DFT results

Crystal  Symmetry  System  Method  Remark  Result
O on N's site in a stack of amorphous HfO2 between TiN(111) electrodes with 5.2 more O per nm²  -  within the electrode, d = 1.1 Å from interface 1, site with 6 Ti bonds, 8.6×10¹³ cm^-2  DFT-PBEsol  one site in one model  Bader charge of the O atom -1.43 e
clean Ru(0001) surface  -  reaction MoO2Cl2 → MoO2Cl* + Cl* at a full inhibitor layer of acetylacetone (enol) (bound by Hacac → C5H7O2* + ½ H2; 2.5 per nm²), slab cell with a surface area of 1.57 nm²  rev-vdW-DF2//r2SCAN+rVV10  not checked against measurements; the top may be a constrained point on the way into the layer  transition-state energy (relative to the separated reactants) -0.32 eV
system of two uncharged Cr atoms in free space  -  most stable electronic state found within the spin-unrestricted approach  scalar-relativistic r2SCAN  -  expectation value of S² (1.1 Å apart) 0.00; expectation value of S² (1.2 Å apart) 0.18; expectation value of S² (1.3 Å apart) 0.19; expectation value of S² (1.4 Å apart) 0.39; expectation value of S² (1.5 Å apart) 1.29; expectation value of S² (1.6 Å apart) 2.04
SiF(CH3)3/W(110)  -  -  optB88-vdW//rev-vdW-DF2  the same calculation in rev-vdW-DF2 missed its lab check  adsorption energy (negative if bound) -0.64 eV; formation energy (against CH4(g), SiH4(g), HF(g) and H2(g)) -1.41 eV
reaction Ni(PF3)4(g) + 1/2 [Al(N(CH3)2)3]2(g) → NiAl(s) + 4 PF3(g) + 3 CH3NCH2(g) + 3/2 H2(g)  -  -  r2SCAN+rVV10//rev-vdW-DF2  this method missed its lab check, putting depositions too far uphill  electronic reaction energy 7.11 eV; reaction free energy with each gas at 1 bar (200 °C) 1.05 eV; reaction free energy with each gas at 1 bar (300 °C) -0.04 eV; reaction free energy with each gas at 1 bar (400 °C) -1.12 eV
gaseous AsCl2(NEt2)  -  name: dichloro(diethylamino)arsine  ωB97M-V without VV10//ωB97X-D3(BJ)  -  dipole moment 3.39 D
Cu2O(100) with 5.6 bridging OH per nm² (a model of copper's native oxide)  -  reaction [C2H5O]* + MoCl5 → Cl* + [C2H5O]MoCl4 at a full inhibitor layer of ethanol (bound by EtOH + OH* → C2H5O* + H2O; 5.6 per nm²), 1.43 nm² cell, gas at 10 Pa  transition-state theory on r2SCAN+rVV10  not checked against measurements; from a constrained structure, not a true saddle; other bonds change too; with estimated vibrations  log10 of the reverse rate constant in s⁻¹ (400 °C) 6.2
the gas-phase reaction SnMe3(OH) → SnMe3 + OH  -  -  a collision-limit estimate on CCSD(T)//PBE0-D3(BJ)  not checked against measurements  log10 of an upper bound on the high-pressure rate constant in s⁻¹ (200 °C) -27.1; log10 of an upper bound on the high-pressure rate constant in s⁻¹ (300 °C) -19.3; log10 of an upper bound on the high-pressure rate constant in s⁻¹ (400 °C) -13.9
gaseous Zr(SiH3)F3  -  -  ωB97X-D3(BJ)  -  dipole moment 0.42 D
gas-phase reaction PH2(NiPr2) → PH3 + iPrN=CMe2  -  -  ωB97M(2)//PBE0-D3(BJ)  not checked against measurements  reaction enthalpy at 298 K 48.1 kJ/mol
near-interface V_O at the 4H-SiC(1-100)/SiO2 interface  -  1.2 Å into the amorphous SiO2 from interface 2, at a site bonded to 2 Si, Fermi level at the VBM of 4H-SiC, against O2 molecules  DFT-r2SCAN  one site in one model; not checked against measurements  formation energy (charge +2) 6.48 eV; formation energy (charge +1) 6.19 eV; formation energy (charge 0) 5.96 eV
wurtzite AlN:Hf with 6.25% cation-site substitution and 2.08% of cation sites vacant for charge compensation  -  (0001)-oriented film at -2% biaxial strain, single Al44Hf3N48 special quasirandom structure  r2SCAN+rVV10  -  effective coordination number of Al 4.0; mean bond length of Al 1.874 Å; effective coordination number of Hf 4.1; mean bond length of Hf 2.032 Å; effective coordination number of N 3.9; mean bond length of N 1.880 Å
amorphous SiO2 with 4.1 OH groups/nm²  -  Cl atom (in Cl2Hf; bonded to Hf; one of 2 alike) of the adsorbed product of the step O-H* + O-HfCl3* → (O)2HfCl2* + HCl (earlier: HfCl4 binds at O-H and loses Cl as HCl), coverage 0.69 × 10¹⁴ cm⁻²  HSE06 ΔSCF on r2SCAN+rVV10 geometries  not checked against measurements; one small patch, and a learned potential made the glass; the surface is metastable, as it has a lower form; the product may have lower forms  core-level Cl 2p3/2 binding-energy shift (relative to Cl bonded to Hf in gaseous HfCl4) -0.75 eV
decomposition of surface-bound AlH2I to surface-bound AlHI and hydrogen adatom on Cu(111)  -  -  harmonic transition-state theory on optB88-vdW//rev-vdW-DF2  the same calculation in rev-vdW-DF2 missed its lab check on barriers; an adsorbate has partly split  log10 of the backward rate constant in s⁻¹ (300 °C, per site at unit coverages) 11.8
cleavage of the bond between Al and the N(CH3)2 ligand in Al(N(CH3)2)I* yielding AlI* and N(CH3)2* on Al-terminated γ-TiAl(110)  -  -  rev-vdW-DF2  this method missed its lab check  activation barrier from the adsorbed reactant 0.94 eV
bare Mo(110)  -  reaction [C4H7O]* + MoOCl4 → Cl* + [C4H7O]MoOCl3* at a full inhibitor layer of butanal (bound by butanal → C4H7O* + ½ H2; 5.9 per nm²), 1.54 nm² cell  r2SCAN+rVV10  not checked against measurements  reaction energy (from the separated reactants to the adsorbed products) -0.06 eV
gas-phase dissociative ionization e⁻ + GaMePh → GaPh⁺ + CH3 + 2 e⁻  -  -  r2SCAN-D4//ωB97X-D3(BJ)  not checked against measurements  thermochemical threshold energy at 0 K 8.90 eV
CoSi2  -  open step along [11-2] on the (111) surface, fluorite structure, unreconstructed, Si-Co-Si trilayer-terminated terraces, single-layer step, vicinal (132) surface, terrace width 7.5 Å, most stable edge termination in PBEsol at mid-range chemical potentials, lowest-coordinated atom 5-fold Si, 1 excess Si per period relative to bulk and terraces, averaged over the 7-fold coordinated Co atoms (cutoff 2.76 Å)  DFT-PBEsol  -  outward displacement from the bulk site (normal to the vicinal surface) 0.04 Å; mean change in its bond lengths from the bulk -0.3 %; centre of its occupied d states (relative to the Fermi level) -2.21 eV
zinc-blende-type AlN alloyed with Zn and Zr at cation fractions of 8.33% and 8.33%, respectively  -  unstressed, disorder represented by a single Al40Zn4Zr4N48 quasirandom cell  DFT (LDA)  the same calculation in HSE06 missed its lab check  computed band gap (counting any defect levels) 1.89 eV
F_i in a-In2O3  -  fluoride site in the -1 state, F bound to 2 In (2.15, 2.17 Å), E_F at the CB edge, ref. ½F2  DD-PBE0  a learned potential made the glass; not checked against measurements; one site in one model  formation energy (charge -1) -2.80 eV
AlN(0001), with NH2 on three in four of the top Al atoms and NH3 on the rest, carrying the product of N-H* + Ru(EtCp)2 → N-Ru(EtCp)* + EtCpH  -  reaction Ru(EtCp)* + H2 → RuH* + EtCpH, supercell area 1.00 nm², p_gas = 10 Pa  transition-state theory on r2SCAN+rVV10  not checked against measurements; a structure isn't fully relaxed; the polar slab has an unscreened field; the precursor's own reaction is doubtful; the reference surface relaxed to a lower form  Arrhenius activation energy of desorption of the gaseous product (250 °C) 2.49 eV; log10 of the prefactor of desorption of the gaseous product in s⁻¹ (250 °C) 18.9; log10 of the rate constant of desorption of the gaseous product in s⁻¹ (250 °C) -5.0
an extra Y atom in hydrogenated amorphous silicon nitride (SiN:H) with 20% H  -  Fermi level at mid-gap  r2SCAN+rVV10 on r2SCAN geometries  not checked against measurements; the glass is a bond-switching model  most stable charge state 1 e
Re2Al  I4/mmm  Al interstitial, mixed Al-Re split interstitial at Re site, most stable configuration found  r2SCAN + dilute-defect thermodynamics  not checked against measurements  effective (Arrhenius) formation energy at 300 °C (stoichiometric crystal) 7.69 eV; effective (Arrhenius) formation energy at 300 °C (0.2 at.% excess Al) 6.77 eV; effective (Arrhenius) formation energy at 300 °C (0.2 at.% excess Re) 8.62 eV
inward transport of boron atoms at the (111)-oriented rhodium surface  -  1.8 B atoms per nm², from the lowest-energy adsorption site to the lowest-energy subsurface site at depth ≤ 2.15 Å  RPBE on rescaled rev-vdW-DF2 geometries  not checked against measurements  overall barrier (without zero-point energy) 1.10 eV